Computed values

compound	symmetry	functional	electronic density of states near the Fermi level (within about 0.2 eV) [states/eV per atom]
CaY2O2	I4/mmm	DFT (r2SCAN)	0.520